Calculations on CrCo₃ (Pm-3m, cubic) with PET-OMat-S (machine-learned potential) yield a bulk elastic modulus of 124 GPa. With PBEsol, we obtain for YNi₄Ga₂Al (R-3m, rhombohedral) a bulk elastic modulus of 130 GPa. With PBEsol, we obtain for MnAgZn (P4/nmm, tetragonal) a bulk elastic modulus of 150 GPa. Calculations on Sr₃Ga₃Si₂SbO₁₄ (P321, trigonal) with SevenNet-l3i5 (machine-learned potential) yield a bulk elastic modulus of 98 GPa. With r²SCAN, we obtain for NbNi (P4/nmm, tetragonal) a bulk elastic modulus of 204 GPa. Calculations on MgZn₂V₂O₈ (C2/m, monoclinic) with PBEsol yield a bulk elastic modulus of 127 GPa. With PET-MAD-S 1.6 (machine-learned potential), we obtain for Ti₃Cu₂ (I4/mmm, tetragonal) a bulk elastic modulus of 118 GPa. With PBEsol, we obtain for Hf4NbN5 (I4/m) a bulk elastic modulus of 291 GPa. With PET-OMAD-S (machine-learned potential), we obtain for Lu₃Au₅ (P-62m, hexagonal) a bulk elastic modulus of 101 GPa. Calculations on YCu₂As₂ (P-3m1, trigonal) with PET-OMat-S (machine-learned potential) yield a bulk elastic modulus of 89 GPa. With PBEsol, we obtain for TiIrAu (C2/m) a bulk elastic modulus of 208 GPa. Calculations on Y₂C₃N₆ (C2/m, monoclinic) with PBEsol yield a bulk elastic modulus of 109 GPa.